## Ba<sub>2</sub>CoNi<sub>4</sub>Ge<sub>4</sub> [C2/m, no. 12]
DFT (r2SCAN) results
electrons per atom (filled shells, Ba 5p): 6.0
band centre from the Fermi level (filled shells, Ba 5p): -13.78 eV
electrons per atom (filled shells, Co 3d): 7.7
band centre from the Fermi level (filled shells, Co 3d): -2.46 eV
electrons per atom (filled shells, Ni 3d): 8.9
band centre from the Fermi level (filled shells, Ni 3d): -2.08 eV

## Ge<sub>2</sub>V<sub>2</sub>O<sub>7</sub> [C2/c, no. 15]
r²SCAN+U results
electrons per atom (filled shells, O 2p): 5.0
band centre from the valence band top (filled shells, O 2p): -4.47 eV

## minyulite (KAl<sub>2</sub>(PO<sub>4</sub>)<sub>2</sub>(OH)·4H<sub>2</sub>O)
r²SCAN+rVV10 results
electrons per atom (filled shells, K 3p): 6.0
band centre from the valence band top (filled shells, K 3p): -10.81 eV
electrons per atom (filled shells, Al 3p): 0.7
band centre from the valence band top (filled shells, Al 3p): -4.97 eV
electrons per atom (filled shells, H 1s): 0.4
band centre from the valence band top (filled shells, H 1s): -7.04 eV

## ordered BaIn<sub>0.5</sub>Ga<sub>1.5</sub> [Fmmm, no. 69]
DFT (r2SCAN) results
electrons per atom (filled shells, Ba 5p): 6.0
band centre from the Fermi level (filled shells, Ba 5p): -13.78 eV
electrons per atom (filled shells, In 5s): 1.2
band centre from the Fermi level (filled shells, In 5s): -5.53 eV
electrons per atom (filled shells, In 5p): 2.5
band centre from the Fermi level (filled shells, In 5p): -1.90 eV

## NiCr<sub>2</sub>Te<sub>4</sub> [Fd-3m, no. 227]
DFT (r2SCAN) results
electrons per atom (filled shells, Ni 3d): 8.9
band centre from the Fermi level (filled shells, Ni 3d): -1.54 eV
electrons per atom (filled shells, Cr 3d): 4.9
band centre from the Fermi level (filled shells, Cr 3d): -1.96 eV
electrons per atom (filled shells, Te 5s): 1.8
band centre from the Fermi level (filled shells, Te 5s): -11.24 eV

## Ba5Sr6 [Immm]
DFT (r2SCAN) results
electrons per atom (filled shells, Ba 5p): 6.0
band centre from the Fermi level (filled shells, Ba 5p): -14.77 eV

## ZrPd<sub>15</sub>Sn<sub>4</sub> [P4/mmm, no. 123]
DFT (r2SCAN) results
electrons per atom (filled shells, Sn 5p): 2.4
band centre from the Fermi level (filled shells, Sn 5p): -4.41 eV

## Sr<sub>2</sub>YCoO<sub>6</sub> [I4/mmm, no. 139]
r²SCAN+U results
electrons per atom (filled shells, Y 4d): 1.4
band centre from the valence band top (filled shells, Y 4d): -2.80 eV
electrons per atom (filled shells, Co 3d): 6.7
band centre from the valence band top (filled shells, Co 3d): -5.09 eV
electrons per atom (filled shells, O 2p): 5.0
band centre from the valence band top (filled shells, O 2p): -2.19 eV

## KTlBa<sub>2</sub>F<sub>8</sub> [P2/m, no. 10]
DFT (r2SCAN) results
electrons per atom (filled shells, K 3p): 6.0
band centre from the valence band top (filled shells, K 3p): -9.55 eV
electrons per atom (filled shells, Tl 6s): 0.7
band centre from the valence band top (filled shells, Tl 6s): -4.79 eV
electrons per atom (filled shells, Tl 6p): 0.5
band centre from the valence band top (filled shells, Tl 6p): -2.85 eV

## ScRhIrAl [F-43m, no. 216]
DFT (r2SCAN) results
electrons per atom (filled shells, Sc 3d): 1.9
band centre from the Fermi level (filled shells, Sc 3d): -3.22 eV
electrons per atom (filled shells, Rh 4d): 8.4
band centre from the Fermi level (filled shells, Rh 4d): -3.15 eV
electrons per atom (filled shells, Ir 5d): 8.1
band centre from the Fermi level (filled shells, Ir 5d): -3.28 eV

## KAc<sub>5</sub>Se<sub>8</sub> [I-4, no. 82]
r²SCAN+rVV10 results
electrons per atom (filled shells, K 3p): 6.0
band centre from the valence band top (filled shells, K 3p): -12.81 eV
electrons per atom (filled shells, Ac 6d): 1.8
electrons per atom (filled shells, Ac 5f): 0.5
band centre from the valence band top (filled shells, Ac 5f): -2.45 eV
electrons per atom (filled shells, Se 4p): 4.6

## C8H4F4N2O4 [C2/c]
r²SCAN+rVV10 results
electrons per atom (filled shells, N 2p): 1.9
band centre from the valence band top (filled shells, N 2p): -8.00 eV
electrons per atom (filled shells, F 2p): 5.2
band centre from the valence band top (filled shells, F 2p): -6.04 eV

## ScHf<sub>3</sub>Pt<sub>2</sub> [Pmc2<sub>1</sub>, no. 26]
DFT (r2SCAN) results
electrons per atom (filled shells, Sc 3d): 1.8
band centre from the Fermi level (filled shells, Sc 3d): -1.88 eV
electrons per atom (filled shells, Hf 5d): 3.0
band centre from the Fermi level (filled shells, Hf 5d): -2.46 eV
electrons per atom (filled shells, Pt 5d): 8.7
band centre from the Fermi level (filled shells, Pt 5d): -4.37 eV

## Y<sub>6</sub>Pd<sub>5</sub>Au [Immm, no. 71]
DFT (r2SCAN) results
electrons per atom (filled shells, Y 4d): 2.0
band centre from the Fermi level (filled shells, Y 4d): -2.43 eV
electrons per atom (filled shells, Pd 4d): 9.3
band centre from the Fermi level (filled shells, Pd 4d): -3.39 eV
electrons per atom (filled shells, Au 5d): 9.5
band centre from the Fermi level (filled shells, Au 5d): -5.33 eV

## C<sub>14</sub>H<sub>14</sub>Cu<sub>2</sub>I<sub>2</sub>N<sub>4</sub> [C2/c, no. 15]
r²SCAN+rVV10 results
electrons per atom (filled shells, Cu 3d): 9.7
band centre from the valence band top (filled shells, Cu 3d): -1.29 eV
electrons per atom (filled shells, C 2p): 2.6
band centre from the valence band top (filled shells, C 2p): -6.21 eV
electrons per atom (filled shells, N 2p): 3.3
band centre from the valence band top (filled shells, N 2p): -5.84 eV

## lithium bisulfate [P2<sub>1</sub>/c, no. 14]
r²SCAN+rVV10 results
electrons per atom (filled shells, H 1s): 0.4
band centre from the valence band top (filled shells, H 1s): -8.09 eV
electrons per atom (filled shells, S 3p): 1.3
band centre from the valence band top (filled shells, S 3p): -6.02 eV
electrons per atom (filled shells, O 2p): 4.9
band centre from the valence band top (filled shells, O 2p): -2.76 eV

## LaPt2AuSi [P4/nmm]
DFT (r2SCAN) results
electrons per atom (filled shells, Au 5d): 9.7
band centre from the Fermi level (filled shells, Au 5d): -4.59 eV
electrons per atom (filled shells, Si 3p): 2.8
band centre from the Fermi level (filled shells, Si 3p): -4.43 eV

## LaSbAs<sub>2</sub> [Cm, no. 8]
r²SCAN+rVV10 results
electrons per atom (filled shells, As 4s): 1.6
band centre from the Fermi level (filled shells, As 4s): -10.44 eV
electrons per atom (filled shells, As 4p): 3.6
band centre from the Fermi level (filled shells, As 4p): -2.46 eV

## Rb2BeAsH [P21/m]
r²SCAN+rVV10 results
electrons per atom (filled shells, H 1s): 1.2
band centre from the valence band top (filled shells, H 1s): -3.87 eV

## ScRhIrZn [Pmmm, no. 47]
DFT (r2SCAN) results
electrons per atom (filled shells, Sc 3d): 1.9
band centre from the Fermi level (filled shells, Sc 3d): -2.83 eV
electrons per atom (filled shells, Rh 4d): 8.5
band centre from the Fermi level (filled shells, Rh 4d): -2.29 eV
electrons per atom (filled shells, Ir 5d): 8.3
band centre from the Fermi level (filled shells, Ir 5d): -2.52 eV

## Ti<sub>8</sub>C<sub>2</sub>N<sub>3</sub> [C2/m, no. 12]
DFT (r2SCAN) results
electrons per atom (filled shells, Ti 3d): 2.7
band centre from the Fermi level (filled shells, Ti 3d): -2.59 eV
electrons per atom (filled shells, C 2p): 3.4
band centre from the Fermi level (filled shells, C 2p): -3.73 eV
electrons per atom (filled shells, N 2p): 4.1
band centre from the Fermi level (filled shells, N 2p): -5.48 eV

## bismuth selenide iodide [Pnma, no. 62]
r²SCAN+rVV10 results
electrons per atom (filled shells, Bi 6s): 1.9
band centre from the valence band top (filled shells, Bi 6s): -10.06 eV
electrons per atom (filled shells, Bi 6p): 2.3
electrons per atom (filled shells, Se 4p): 4.4
band centre from the valence band top (filled shells, Se 4p): -1.98 eV
electrons per atom (filled shells, I 5p): 5.3

## In<sub>6</sub>Ga<sub>7</sub> [R-3m, no. 166]
DFT (r2SCAN) results
electrons per atom (filled shells, In 5s): 1.3
band centre from the Fermi level (filled shells, In 5s): -4.25 eV
electrons per atom (filled shells, In 5p): 1.6
band centre from the Fermi level (filled shells, In 5p): -3.90 eV
electrons per atom (filled shells, Ga 4s): 1.3
band centre from the Fermi level (filled shells, Ga 4s): -5.22 eV

## Sc<sub>2</sub>Ru<sub>2</sub>Si<sub>2</sub>C [C2/m, no. 12]
DFT (r2SCAN) results
electrons per atom (filled shells, C 2p): 3.1
band centre from the Fermi level (filled shells, C 2p): -4.73 eV

## Ba<sub>2</sub>Zn<sub>3</sub>Bi<sub>4</sub> [Cmce, no. 64]
r²SCAN+rVV10 results
electrons per atom (filled shells, Ba 5p): 6.0
band centre from the Fermi level (filled shells, Ba 5p): -13.66 eV
electrons per atom (filled shells, Zn 3d): 10
band centre from the Fermi level (filled shells, Zn 3d): -7.26 eV
electrons per atom (filled shells, Bi 6s): 1.9
band centre from the Fermi level (filled shells, Bi 6s): -10.65 eV

## KTl<sub>2</sub>TaCl<sub>8</sub> [P-1, no. 2]
r²SCAN+rVV10 results
electrons per atom (filled shells, K 3p): 6.0
band centre from the valence band top (filled shells, K 3p): -12.23 eV
electrons per atom (filled shells, Tl 6s): 1.9
band centre from the valence band top (filled shells, Tl 6s): -3.12 eV
electrons per atom (filled shells, Tl 6p): 0.8
electrons per atom (filled shells, Ta 5d): 3.2

## Mg<sub>30</sub>AlVO<sub>32</sub> [P4/mmm, no. 123]
r²SCAN+U results
electrons per atom (filled shells, Al 3p): 0.7
band centre from the valence band top (filled shells, Al 3p): -9.18 eV
electrons per atom (filled shells, V 3d): 3.9
band centre from the valence band top (filled shells, V 3d): -2.03 eV
electrons per atom (filled shells, O 2p): 5.5
band centre from the valence band top (filled shells, O 2p): -7.44 eV

## C14H10Au2CuN6 [P21/c]
r²SCAN+rVV10 results
electrons per atom (filled shells, N 2p): 3.6
band centre from the valence band top (filled shells, N 2p): -3.72 eV
electrons per atom (filled shells, H 1s): 0.7
band centre from the valence band top (filled shells, H 1s): -6.02 eV

## SrZn2WN4 [I-42m]
DFT (r2SCAN) results
electrons per atom (filled shells, Zn 3d): 10
band centre from the valence band top (filled shells, Zn 3d): -6.09 eV
electrons per atom (filled shells, W 5d): 3.6
band centre from the valence band top (filled shells, W 5d): -3.76 eV
electrons per atom (filled shells, N 2p): 4.5
band centre from the valence band top (filled shells, N 2p): -2.56 eV

## KFePdF<sub>6</sub> [P312, no. 149]
r²SCAN+U results
electrons per atom (filled shells, F 2p): 5.7
band centre from the valence band top (filled shells, F 2p): -3.47 eV

## SnSiP [Cmcm]
r²SCAN+rVV10 results
electrons per atom (filled shells, Sn 5s): 1.7
band centre from the Fermi level (filled shells, Sn 5s): -6.76 eV
electrons per atom (filled shells, Sn 5p): 2.2
band centre from the Fermi level (filled shells, Sn 5p): -3.73 eV
electrons per atom (filled shells, Si 3p): 2.6
band centre from the Fermi level (filled shells, Si 3p): -5.48 eV

## Sc<sub>2</sub>MgIn [Pmmm, no. 47]
DFT (r2SCAN) results
electrons per atom (filled shells, Sc 3d): 2.0
band centre from the Fermi level (filled shells, Sc 3d): -1.04 eV
electrons per atom (filled shells, In 5s): 1.3
band centre from the Fermi level (filled shells, In 5s): -5.70 eV
electrons per atom (filled shells, In 5p): 2.8
band centre from the Fermi level (filled shells, In 5p): -2.15 eV